Calculated properties

Q: What does DD-PBE0 on HSE06 geometries give for a Hf_{Al}-V_{O} pair in corundum (Al2O3) (charge 0, spin 1/2, about C1 symmetry, nucleus: Al with 5 O at 1.81 to 2.02 Å, 2.69 Å from the atom with the most spin)?
A: The quadrupole coupling constant C_Q(²⁷Al) is -7.44 MHz and the atomic spin population (Voronoi partitioning) is 0.143 electrons.

Q: What does PBEsol on HSE06 geometries give for an O_{N}-Y_{Al} pair in AlN (charge 0, spin 1/2, about C1 symmetry, nucleus: Al with 4 N at 1.85 to 1.90 Å, 5.37 Å from the atom with the most spin) (remark: this charge is never the stable one)?
A: The quadrupole coupling constant C_Q(²⁷Al) is -2.03 MHz and the atomic spin population (Voronoi partitioning) is 0.005 electrons.